Simulation summary

With r2SCAN+D3(BJ), we obtain for tetragonal LuAuSSe (I41md, no. 109) a density of states within about 0.2 eV of the Fermi level of 0.195 states/eV per atom.

Calculations on MgCu2 (Fd-3m) (at 10 GPa) with DFT-r2SCAN yield a density of states within about 0.2 eV of the Fermi level of 0.395 states/eV per atom.

With WC, we obtain for orthorhombic IrPdSi2 (Pmm2, no. 25) (on the lattice of IrNiSi2) a density of states within about 0.2 eV of the Fermi level of 0.265 states/eV per atom and a mean Fermi velocity of 5.886 10⁵ m/s.

With DFT-PBEsol, we obtain for Ag3CuCo2Sn2 (Amm2) (remark: doubtful) a density of states within about 0.2 eV of the Fermi level of 0.754 states/eV per atom.

Calculations on trigonal InBNP (P3m1, no. 156) with rev-vdW-DF2 yield a density of states within about 0.2 eV of the Fermi level of 0.358 states/eV per atom.

With optB88-vdW, we obtain for ZnSnSe2 (Imma) a density of states within about 0.2 eV of the Fermi level of 0.188 states/eV per atom.

With BLYP, we obtain for orthorhombic TaNb3C2N2 (Pmm2, no. 25) (+1% biaxial strain in the (001) plane) a density of states within about 0.2 eV of the Fermi level of 0.597 states/eV per atom, an energy relative to the unstrained cell of 4.568 meV/atom and a mean in-plane stress, positive in tension of 6.063 GPa.

Calculations on Ni4SiGe3 (Pm) (+1% uniaxial strain along [010]) with DFT-PBE yield a density of states within about 0.2 eV of the Fermi level of 0.330 states/eV per atom and a uniaxial stress, positive in tension of 0.650 GPa.

Calculations on trigonal ZrSeTe (P3m1, no. 156) with DFT (LDA) yield a density of states within about 0.2 eV of the Fermi level of 0.273 states/eV per atom and a mean Fermi velocity of 4.509 10⁵ m/s.

Calculations on cubic Cu3In (Pm-3m, no. 221) with WC yield a density of states within about 0.2 eV of the Fermi level of 0.297 states/eV per atom and a mean Fermi velocity of 11.48 10⁵ m/s.

With RPBE, we obtain for Sr2HfRuO6 (I4/m) (+2.4% uniaxial strain along [100], other dimensions held) a density of states within about 0.2 eV of the Fermi level of 0.297 states/eV per atom, a spin polarisation near the Fermi level of -99.42 %, a largest spin moment on one atom of 1.380 μB, an energy relative to the unstrained cell of 5.727 meV/atom and a uniaxial stress, positive in tension of 5.537 GPa.

With LAK, we obtain for rhombohedral ZrTiN2 (R-3m, no. 166) (+1% biaxial strain in the (0001) plane) a density of states within about 0.2 eV of the Fermi level of 0.373 states/eV per atom.

With PBE+D3(BJ), we obtain for cubic MgAuSn (F-43m, no. 216) (on the lattice of MgCuSn) a density of states within about 0.2 eV of the Fermi level of 0.298 states/eV per atom, a mean Fermi velocity of 11.34 10⁵ m/s, a shear modulus (Hill average) of 37.41 GPa, a Young's modulus (Hill average) of 102.5 GPa, an elastic constant C11 of 171.6 GPa and an elastic constant C12 of 111.7 GPa.

Experiment gives Tc (P63/mmc) a shear modulus of 123 GPa (hcp, polycrystal, 298 K) and a Young's modulus of 322 GPa (hcp). With DFT-PBE, we obtain for hexagonal close-packed Tc a density of states within about 0.2 eV of the Fermi level of 1.013 states/eV per atom, a shear modulus (Hill average) of 141.4 GPa, a Young's modulus (Hill average) of 366.9 GPa, an elastic constant C11 of 489.8 GPa, an elastic constant C12 of 224.0 GPa and an elastic constant C13 of 187.7 GPa.

Calculations on monoclinic PdNiSi2 (P21/m, no. 11) (+1.5% biaxial strain in the (001) plane) with DFT (LDA) yield a density of states within about 0.2 eV of the Fermi level of 0.294 states/eV per atom.

Calculations on orthorhombic YHf2Zr (Pmm2, no. 25) with DFT-PBEsol yield a density of states within about 0.2 eV of the Fermi level of 0.821 states/eV per atom and a mean Fermi velocity of 2.787 10⁵ m/s.